Calculated properties

| crystal | symmetry | system | method | remark | result |
|---|---|---|---|---|---|
| α-AlF3 | R-3c | As on Al's site | DD-RSH-CAM | - | distance from the As atom to its nearest neighbour, F (charge +2) 1.69 Å; displacement of the As atom from the lattice site (charge +2) 0.00 Å; distance from the As atom to its nearest neighbour, F (charge 0) 1.97 Å; displacement of the As atom from the lattice site (charge 0) 0.00 Å; distance from the As atom to its nearest neighbour, F (charge -1) 2.01 Å; displacement of the As atom from the lattice site (charge -1) 0.02 Å |
| rutile MgF2 | P42/mnm | substitutional As on the Mg site (As_Mg) | HSE06 | this charge state isn't settled | distance from the As atom to its nearest neighbour, F (charge +3) 1.73 Å; displacement of the As atom from the lattice site (charge +3) 0.00 Å; distance from the As atom to its nearest neighbour, F (charge +1) 2.01 Å; displacement of the As atom from the lattice site (charge +1) 0.01 Å; distance from the As atom to its nearest neighbour, F (charge 0) 2.06 Å; displacement of the As atom from the lattice site (charge 0) 0.00 Å |